r2SCAN gives Co₃Pt₅ in Cmmm, no. 65 an average volume per atom of 14.0 Å^3/atom.